When MgAl2GeN4 (I-42m) is calculated with fully quasi-harmonic phonons in HSE06 (with r2SCAN's k-mesh correction), the average linear thermal expansion coefficient at 300 K (HSE06, full QHA) is 3.4 ppm/°C.